Calculated properties

At the r²SCAN-D4/SMD//B3LYP-D4 with 12 explicit outer waters level, the displacement of one H$_2$O from [Au(CH$_2$N$_5$)(H$_2$O)] by CH$_2$N$_5$⁻ to yield [Au(CH$_2$N$_5$)$_2$]⁻ in water (ligand, in any protonation state: 5-aminotetrazolate) (remark: the same calculation in ωB97M-V/SMD missed its lab check; the method's mean absolute error on like measurements is 2.9 log units) shows a log stability constant (log₁₀ K) at 25 °C of 6.3.
According to r²SCAN-D4/SMD//B3LYP-D4 with 12 explicit outer waters, the reaction [Ge(H$_2$O)$_4$]²⁺ + C$_6$H$_4$O$_2$²⁻ ⇌ [Ge(C$_6$H$_4$O$_2$)(H$_2$O)] + 3 H$_2$O in aqueous solution (ligand, in any protonation state: catecholate) (remark: the same calculation in ωB97M-V/SMD missed its lab check; the method's mean absolute error on like measurements is 2.9 log units) has a log stability constant (log₁₀ K) at 25 °C of 25.5.